Simulation summary

Ti₅Mo₄Pd (P4/mmm, No. 123) by r2SCAN => 400–700 nm absorption cross section per volume of a sphere in water in the small-particle limit 13 μm²/μm³, 700–1350 nm absorption cross section per volume of a sphere in water in the small-particle limit 3.8 μm²/μm³
tetragonal MnFeAs by r2SCAN => 400–700 nm absorption cross section per volume of a sphere in water in the small-particle limit 16 μm²/μm³, 700–1350 nm absorption cross section per volume of a sphere in water in the small-particle limit 4.3 μm²/μm³
Mg6Cu7 (R-3m) by r2SCAN => 400–700 nm absorption cross section per volume of a sphere in water in the small-particle limit 17 μm²/μm³, 700–1350 nm absorption cross section per volume of a sphere in water in the small-particle limit 2.5 μm²/μm³
Pd₃Au₂Al₄ (C2/m, No. 12) by r2SCAN => 400–700 nm absorption cross section per volume of a sphere in water in the small-particle limit 25 μm²/μm³, 700–1350 nm absorption cross section per volume of a sphere in water in the small-particle limit 2.8 μm²/μm³
SrMg₄Ag (Pmma, No. 51) by r2SCAN => 400–700 nm absorption cross section per volume of a sphere in water in the small-particle limit 16 μm²/μm³, 700–1350 nm absorption cross section per volume of a sphere in water in the small-particle limit 4.4 μm²/μm³
Ni₂Cu₅Zn₂ (Cm, No. 8) by r2SCAN => 400–700 nm absorption cross section per volume of a sphere in water in the small-particle limit 20 μm²/μm³, 700–1350 nm absorption cross section per volume of a sphere in water in the small-particle limit 3.9 μm²/μm³
Pt₂CdSi (Pmmn, No. 59) by r2SCAN => 400–700 nm absorption cross section per volume of a sphere in water in the small-particle limit 15 μm²/μm³, 700–1350 nm absorption cross section per volume of a sphere in water in the small-particle limit 6.8 μm²/μm³
Ni₃PdSi₄ (P2₁/m, No. 11) by r2SCAN => 400–700 nm absorption cross section per volume of a sphere in water in the small-particle limit 14 μm²/μm³, 700–1350 nm absorption cross section per volume of a sphere in water in the small-particle limit 7.5 μm²/μm³
LaNiCuGaSn (P4/nmm, No. 129) by r2SCAN => 400–700 nm absorption cross section per volume of a sphere in water in the small-particle limit 21 μm²/μm³, 700–1350 nm absorption cross section per volume of a sphere in water in the small-particle limit 6.5 μm²/μm³
Y₅RuPd₄ (P4/mmm, No. 123) by r2SCAN => 400–700 nm absorption cross section per volume of a sphere in water in the small-particle limit 29 μm²/μm³, 700–1350 nm absorption cross section per volume of a sphere in water in the small-particle limit 6.0 μm²/μm³
Y₄ScRh₅ (P4/mmm, No. 123) by r2SCAN => 400–700 nm absorption cross section per volume of a sphere in water in the small-particle limit 23 μm²/μm³, 700–1350 nm absorption cross section per volume of a sphere in water in the small-particle limit 6.1 μm²/μm³
Cu₁₅Zn₄In (P4/mmm, No. 123) by r2SCAN => 400–700 nm absorption cross section per volume of a sphere in water in the small-particle limit 27 μm²/μm³, 700–1350 nm absorption cross section per volume of a sphere in water in the small-particle limit 0.67 μm²/μm³
Sr₂Zn₂GeSi (P-6m2, No. 187) by r2SCAN => 400–700 nm absorption cross section per volume of a sphere in water in the small-particle limit 16 μm²/μm³, 700–1350 nm absorption cross section per volume of a sphere in water in the small-particle limit 2.6 μm²/μm³
WMnIr2 (P4/mmm) by r2SCAN => 400–700 nm absorption cross section per volume of a sphere in water in the small-particle limit 6.8 μm²/μm³, 700–1350 nm absorption cross section per volume of a sphere in water in the small-particle limit 3.5 μm²/μm³
Mg₈Zn₂Ga₃ (Cmmm, No. 65) by r2SCAN => 400–700 nm absorption cross section per volume of a sphere in water in the small-particle limit 11 μm²/μm³, 700–1350 nm absorption cross section per volume of a sphere in water in the small-particle limit 3.4 μm²/μm³
Ni₂CuIn (Pmmn, No. 59) by r2SCAN => 400–700 nm absorption cross section per volume of a sphere in water in the small-particle limit 21 μm²/μm³, 700–1350 nm absorption cross section per volume of a sphere in water in the small-particle limit 5.9 μm²/μm³
AgTaSe3 (Cmcm) by r2SCAN => 400–700 nm absorption cross section per volume of a sphere in water in the small-particle limit 5.9 μm²/μm³, 700–1350 nm absorption cross section per volume of a sphere in water in the small-particle limit 1.6 μm²/μm³
La₄IrIn₂ (C2/m, No. 12) by r2SCAN => 400–700 nm absorption cross section per volume of a sphere in water in the small-particle limit 21 μm²/μm³, 700–1350 nm absorption cross section per volume of a sphere in water in the small-particle limit 6.3 μm²/μm³
BaPtZn2Sn (I4mm) by r2SCAN => 400–700 nm absorption cross section per volume of a sphere in water in the small-particle limit 21 μm²/μm³, 700–1350 nm absorption cross section per volume of a sphere in water in the small-particle limit 4.5 μm²/μm³
Sc6Ni5Ge (Immm) by r2SCAN => 400–700 nm absorption cross section per volume of a sphere in water in the small-particle limit 16 μm²/μm³, 700–1350 nm absorption cross section per volume of a sphere in water in the small-particle limit 11 μm²/μm³
BaSrGa₂Ge₂ (P6₃/mmc, No. 194) by r2SCAN => 400–700 nm absorption cross section per volume of a sphere in water in the small-particle limit 11 μm²/μm³, 700–1350 nm absorption cross section per volume of a sphere in water in the small-particle limit 8.0 μm²/μm³
Au2TiSn (P4/mmm) by r2SCAN => 400–700 nm absorption cross section per volume of a sphere in water in the small-particle limit 12 μm²/μm³, 700–1350 nm absorption cross section per volume of a sphere in water in the small-particle limit 4.8 μm²/μm³
V₄SiC₂As (P-6m2, No. 187) by r2SCAN => 400–700 nm absorption cross section per volume of a sphere in water in the small-particle limit 15 μm²/μm³, 700–1350 nm absorption cross section per volume of a sphere in water in the small-particle limit 4.2 μm²/μm³
Mg₂Sn₂Bi (P2₁/m, No. 11) by r²SCAN+rVV10 => 400–700 nm absorption cross section per volume of a sphere in water in the small-particle limit 19 μm²/μm³, 700–1350 nm absorption cross section per volume of a sphere in water in the small-particle limit 1.2 μm²/μm³
Zr₂PdGa (Amm2, No. 38) by r2SCAN => 400–700 nm absorption cross section per volume of a sphere in water in the small-particle limit 16 μm²/μm³, 700–1350 nm absorption cross section per volume of a sphere in water in the small-particle limit 5.4 μm²/μm³
Hf₂C (P-3m1, No. 164) by r2SCAN => 400–700 nm absorption cross section per volume of a sphere in water in the small-particle limit 16 μm²/μm³, 700–1350 nm absorption cross section per volume of a sphere in water in the small-particle limit 9.4 μm²/μm³
ScZr3 (P63/mmc) by r2SCAN => 400–700 nm absorption cross section per volume of a sphere in water in the small-particle limit 12 μm²/μm³, 700–1350 nm absorption cross section per volume of a sphere in water in the small-particle limit 4.3 μm²/μm³
Heusler Cu₂ZrAl (Fm-3m, No. 225) by r2SCAN => 400–700 nm absorption cross section per volume of a sphere in water in the small-particle limit 15 μm²/μm³, 700–1350 nm absorption cross section per volume of a sphere in water in the small-particle limit 7.4 μm²/μm³
TaPt₅Cu₂ (I4/mmm, No. 139) by r2SCAN => 400–700 nm absorption cross section per volume of a sphere in water in the small-particle limit 9.4 μm²/μm³, 700–1350 nm absorption cross section per volume of a sphere in water in the small-particle limit 3.2 μm²/μm³
NpRh₃Zn₂ (P-3m1, No. 164) by r2SCAN => 400–700 nm absorption cross section per volume of a sphere in water in the small-particle limit 12 μm²/μm³, 700–1350 nm absorption cross section per volume of a sphere in water in the small-particle limit 4.6 μm²/μm³
RuRhPd₂ (R3m, No. 160) by r2SCAN => 400–700 nm absorption cross section per volume of a sphere in water in the small-particle limit 8.3 μm²/μm³, 700–1350 nm absorption cross section per volume of a sphere in water in the small-particle limit 2.3 μm²/μm³
ZrBeHg (Cmcm) by r2SCAN => 400–700 nm absorption cross section per volume of a sphere in water in the small-particle limit 10 μm²/μm³, 700–1350 nm absorption cross section per volume of a sphere in water in the small-particle limit 3.2 μm²/μm³